Relaxed structures from a DFT study of the aqueous cleavage of the Si-O bond of SiH2(GeH3)-OH (a cluster model of SiGe) by acid hydrolysis with H3O⁺; 3 further explicit waters

They can include metastable forms and fragments. Learned potentials proposed many of the starting structures.

The reactants' complex (1 Ge, 15 H, 5 O and 1 Si atoms, charge +1, singlet), relaxed in B3LYP-D4 in a continuum of water:
22
pbc="F F F"
Ge 1.811 0.27 1.759
Si 0.879 2.064 0.48
O -0.581 1.582 -0.193
O -0.614 -0.226 -2.075
O -2.045 -0.031 1.411
O -1.966 -1.858 -0.666
O 1.849 -0.968 -2.15
H 0.77 -0.244 2.777
H 3.066 0.725 2.532
H 2.206 -0.915 0.853
H 0.665 3.26 1.336
H 1.737 2.437 -0.669
H -1.195 1.091 0.417
H 0.351 -0.566 -2.133
H -0.594 0.559 -1.434
H -1.174 -0.942 -1.578
H -2.892 0.259 1.786
H -1.494 -0.272 2.176
H -2.104 -1.296 0.134
H -2.854 -2.057 -1.004
H 2.176 -1.018 -1.235
H 2.003 -1.852 -2.522

The products' complex (1 Ge, 15 H, 5 O and 1 Si atoms, charge +1, singlet), relaxed in B3LYP-D4 in a continuum of water:
22
pbc="F F F"
Ge 0.878 -2.041 -1.261
Si -0.804 -2.049 0.441
O 2.446 0.336 1.77
O -0.065 2.808 -0.432
O -1.406 -0.499 0.657
O -1.717 0.925 -1.618
O 0.096 1.376 1.668
H 0.337 -1.346 -2.529
H 1.303 -3.476 -1.634
H 2.135 -1.272 -0.804
H -0.259 -2.445 1.761
H -1.911 -2.97 0.075
H 2.509 -0.333 1.067
H 1.038 0.976 1.727
H -0.689 2.25 -0.954
H -0.511 3.662 -0.314
H -1.634 0 -0.174
H 2.599 -0.152 2.596
H -2.602 1.165 -1.937
H -1.301 0.44 -2.352
H -0.514 0.616 1.385
H 0.073 2.028 0.863

An intermediate (1 Ge, 15 H, 5 O and 1 Si atoms, charge +1, singlet), relaxed in B3LYP-D4 in a continuum of water:
22
pbc="F F F"
Ge -1.253 1.175 -1.094
Si 1.082 0.693 -1.258
O 1.345 -0.435 0.114
O 0.677 0.36 2.429
O -0.096 -2.526 0.179
O -1.389 -1.473 2.381
O 1.031 2.142 -3.125
H -1.886 0.437 0.103
H -1.47 2.69 -0.911
H -1.976 0.737 -2.383
H 1.523 -0.217 -2.328
H 2.03 1.732 -0.825
H 1.167 -0.071 1.068
H 1.311 0.168 3.138
H -0.076 -0.265 2.566
H 0.83 -1.334 0.087
H -0.62 -2.299 0.986
H 0.368 -3.352 0.388
H -2.232 -1.056 2.135
H -1.593 -2.018 3.158
H 0.468 1.855 -3.862
H 0.758 3.057 -2.945
